* zinc blende GaAs, Si_Ga-V_Ga associate, charge -1, spin 1/2, about C1 symmetry, nucleus: As with 4 Ga at 2.46 to 2.50 Å, 4.08 Å from the atom with the most spin: HSE06 (remark: the isotropic part lacks core polarization; in a test radical the isotropic part was over 25% off the all-electron value) arsenic-75 hyperfine tensor eigenvalue with the smallest absolute value 4.62 MHz, ⁷⁵As principal hyperfine coupling constant of intermediate magnitude 5.75 MHz, ⁷⁵As A-tensor principal value A3 (ordered by increasing magnitude) 60.1 MHz